Computed values

Compound  Case  Functional  Remark  ¹⁷O quadrupole coupling C_Q (eQV_zz/h) [MHz]
amorphous InGaZnO$_4$ quenched at 270 K/ps  O atom (bonded to 2 Ga and 1 Zn; 2.48 Å from the defect) at interstitial H (charge -1; as H on metal; nearest metals Ga at 1.7 Å, In at 2.3 Å, Ga at 2.5 Å, Ga at 2.6 Å and Zn at 3.1 Å)  LAK on r2SCAN geometries  such values missed their lab check; a learned potential made the glass; usually not the lowest form at this charge  4.55